Computed values

At the PBEsol level, As2 Ga2 P1 Sb1 (P3m1, trigonal) shows a DOS near EF (about ±0.4 eV) of 0.239 states/eV per atom. At the LDA level, Al5 Ga3 N7 Sb1 (P3m1, trigonal) shows a DOS near EF (about ±0.4 eV) of 0.078 states/eV per atom.